Compound	Case	Theory	Remark	Result
amorphous Si3N4 with 4.3×10¹⁴ cm⁻² NH2 and 4.3×10¹⁴ cm⁻² NH	tricarbonyl(trimethylenemethane)ruthenium adsorbed on a full inhibitor layer of butanoic acid (bound by nPrCOOH + NH2* → C4H7O2* + NH3; 4.3 per nm²), 1.16 nm² slab cell, gas phase at 10 Pa	transition-state theory on HSE06-D3(BJ)//r²SCAN+rVV10	not checked against measurements; one patch of a glass that a learned potential made; the slab has a lower form; with estimated vibrations	log10(equilibrium coverage) of the molecularly adsorbed species at 250 °C, as a fraction of sites and with reactions neglected -8.4
methylated amorphous SiO2 with 2.8 × 10¹⁴ Si-CH3/cm² and 1.4 × 10¹⁴ OH/cm² (SiOCH model)	butylsilane adsorbed, 1.45 nm² slab cell, gas phase at 10 Pa	transition-state theory on r²SCAN+rVV10	not checked against measurements; one patch of a glass that a learned potential made; the slab may have a lower form	log10(equilibrium coverage) of the molecularly adsorbed species at 250 °C, as a fraction of sites and with reactions neglected -8.3
amorphous HfO2 with 6.7×10¹⁴ OH/cm²	methoxo(methyl)bis(methylcyclopentadienyl)hafnium adsorbed on a full inhibitor layer of acetylacetone (enol) (bound by Hacac + OH* → C5H7O2* + H2O; 3.3 per nm²), 1.19 nm² slab cell, gas phase at 10 Pa	transition-state theory on optB88-vdW//r²SCAN+rVV10	not checked against measurements; one patch of a glass that a learned potential made; with estimated vibrations	log10(equilibrium coverage) of the molecularly adsorbed species at 250 °C, as a fraction of sites and with reactions neglected -6.1
clean W(110)	tetrakis(dimethylamido)hafnium adsorbed on a full inhibitor layer of aniline (bound by aniline → C6H6N* + ½ H2; 2.0 per nm²), 1.48 nm² slab cell, gas phase at 10 Pa	transition-state theory on optB88-vdW//r²SCAN+rVV10	not checked against measurements; its electronic state is in doubt; with estimated vibrations	log10(equilibrium coverage) of the molecularly adsorbed species at 250 °C, as a fraction of sites and with reactions neglected -5.3
amorphous Al2O3 with 7.2×10¹⁴ OH/cm²	MoO2Cl2 adsorbed on a full inhibitor layer of 1,2,4-triazole (bound by triazole + OH* → C2H2N3* + H2O; 2.7 per nm²), less one molecule per cell,, 1.11 nm² slab cell, gas phase at 10 Pa	transition-state theory on optB88-vdW//r²SCAN+rVV10	not checked against measurements; one patch of a glass that a learned potential made; the slab has a lower form; with estimated vibrations	log10(equilibrium coverage) of the molecularly adsorbed species at 400 °C, as a fraction of sites and with reactions neglected -1.9